We ran r2SCAN+rVV10 on the ligand transfer F* + SOCl2 → Cl* + SOFCl, which hands Cl to a top Zn atom (originally bonded to 4 F and 1 O) on fluorinated (10-10) facet of wurtzite-phase ZnO carrying 11.9 F per square nanometre (1.34 nm² surface cell) (remark: the surface is metastable, as it has a lower form) and found that its Cl-Zn distance at the transition state (a bond that the reaction forms) is 3.04 Å, its S-F distance at the transition state (a bond that the reaction forms) is 2.13 Å, its S-Cl distance at the transition state (a bond that the reaction breaks) is 2.93 Å, its F-Zn distance at the transition state (a bond that the reaction breaks, shorter of two) is 2.15 Å, its F-Zn distance at the transition state (a bond that the reaction breaks, longer of two) is 2.18 Å and its lower bound on the transition state's imaginary frequency is 93 cm-1.